compound & space group & functional & mean distance from Na to its 6 nearest neighbours [Å] & mean distance from Ag to its 6 nearest neighbours [Å] \\
\hline
sodium silver indium sulfide (NaAg$_{2}$In$_{3}$S$_{6}$) & #12 & GGA-PBEsol & 2.803 & 2.740 \\